{"compound": "Li₈TaNb₇O₂₄", "space_group": "R3", "method": "r2SCAN meta-GGA", "remark": "signs depend on the cell's orientation", "electronic EO coefficient r33^el [pm/V]": -3.97, "electronic EO coefficient r51^el [pm/V]": -1.05, "electronic EO coefficient r13^el [pm/V]": -1.00, "electronic EO coefficient r22^el [pm/V]": 0.10, "electronic EO coefficient r11^el [pm/V]": 0.02, "electronic EO coefficient r41^el [pm/V]": 0.00}
{"compound": "KAg2SbS4", "space_group": "I-42m", "method": "r2SCAN and r2SCAN+rVV10", "remark": "signs depend on the cell's orientation", "electronic EO coefficient r41^el [pm/V]": 2.79, "electronic EO coefficient r63^el [pm/V]": 2.25}